Computed values

formula	symmetry	method	result
orthorhombic Ni2PtCu	Cmmm, no. 65	r2SCAN meta-GGA	unscreened plasma energy of free electrons 5.98 eV; least unscreened plasma energy over polarisations 5.52 eV; plasmonic quality −ε1/ε2 at 633 nm 0.66; sunlight absorbed by an opaque piece 28 %; daylight through a 10 nm film 24 %; width of hyperbolic range 0.00 eV
hexagonal Na3SmMn3O3(AsO4)3	P63/m, no. 176	r²SCAN+U	effective density of valence states at 300 K 2.6e+20 per cm³; distance to the next valence band of its spin 0.00 eV; distance to the valence top of the other spin 1.41 eV
LaRuSi2	P21/m	r2SCAN meta-GGA	mean Bader charge (La) 1.48 e; mean Bader charge (Ru) -1.14 e; mean Bader charge (Si) -0.17 e
rhombohedral BaEuPBr	R3m, no. 160	r²SCAN+U	mean spins with what they induce (Eu) 6.97 μB
monoclinic CsBiSiS4	P21/c, no. 14	r²SCAN+rVV10	hole mass (along b) 2.3 m_e; hole mass (at 7° from c) 6.1 m_e; hole mass (at 7° from the normal to the bc plane) 11 m_e
tetragonal CaMg2In5	I4/mmm, no. 139	r2SCAN meta-GGA	elastic constant (C11) 72.0 GPa; elastic constant (C12) 27.9 GPa; elastic constant (C13) 33.5 GPa; elastic constant (C33) 64.1 GPa; elastic constant (C44) 23.1 GPa; elastic constant (C66) 24.8 GPa
KNi4(PO4)3	Pnnm	r²SCAN+U	other spins edge below the valence band top 0.38 eV; other spins edge above the conduction band bottom 0.29 eV
orthorhombic Ca6Pd2Al	Immm, no. 71	r2SCAN meta-GGA	magnetisation 0.028 T; spin polarisation at Fermi level -17 %
tetragonal Mg2CoAuN	P4/mmm, no. 123	r2SCAN meta-GGA	states at Fermi level with spin-orbit coupling 0.26 per eV per atom
tetragonal LaCo2As2	P4/nmm, no. 129	r2SCAN meta-GGA	wavelength (dip in reflectance) 510 nm; reflectance (dip in reflectance) 37 %
monoclinic Sr6NiIr	C2/m, no. 12	r²SCAN+rVV10	field gradient Vzz (Ni) 0.38 ×10²¹ V/m²; field gradient's asymmetry (Ni) 0.17; quadrupole coupling size (Ni) 1.48 MHz; highest NQR line (Ni) 0.745 MHz
Hg3MoSe2F6	P-1	r²SCAN+U	site moments (Mo) 1.10 μB
tetragonal LaZn9Al2	I41/amd, no. 141	r2SCAN meta-GGA	shear modulus 46.2 GPa; Young's modulus 118 GPa; Poisson ratio 0.28; density 6.67 g/cm³; hydrostatic bulk modulus 87.8 GPa; universal anisotropy index 0.03
triclinic NbV5(PO4)6	P1, no. 1	HSE06 hybrid DFT	theoretical least direct gap 1.86 eV
tetragonal Na4Ag	I41/a, no. 88	r2SCAN meta-GGA	resistivity times mean free path along worst axis 22.1 ×10⁻¹⁶ Ω m²
Rb3Cd2MnF9	P-3m1	r²SCAN+U	energy above hull 0.0 meV/atom; density 4.74 g/cm³